{"formula": "clean Mo(110) surface", "case": "F atom (bonded to Hf) of intact adsorbed HfF4, areal coverage of 0.89 per square nanometer", "xc": "r²SCAN+rVV10", "d(F–Hf) [Å]": 1.90, "height above the topmost non-hydrogen atom of the adsorbate-free surface [Å]": 3.9}
{"formula": "clean (-111)-oriented monoclinic HfO2 surface", "case": "F atom (bonded to Hf of the surface) of reacted hexafluorobutadiene (split into C4F5 (on Hf and O) and F (on Hf)), areal coverage of 0.76 per square nanometer", "xc": "r²SCAN+rVV10", "remark": "other products may be lower", "d(F–Hf_surf) [Å]": 1.93, "height above the topmost non-hydrogen atom of the adsorbate-free surface [Å]": 1.0}
{"formula": "4H-SiC(0001) with a monolayer of OH (one on each top Si site)", "case": "F atom (bonded to Hf) of intact adsorbed HfF4, areal coverage of 1.02 per square nanometer", "xc": "r²SCAN+rVV10", "remark": "an idealized termination", "d(F–Hf) [Å]": 1.89, "height above the topmost non-hydrogen atom of the adsorbate-free surface [Å]": 3.6}
{"formula": "clean W(110) surface", "case": "F atom (bonded to Hf) of intact adsorbed HfF4, areal coverage of 0.88 per square nanometer", "xc": "r²SCAN+rVV10", "d(F–Hf) [Å]": 1.90, "height above the topmost non-hydrogen atom of the adsorbate-free surface [Å]": 3.9}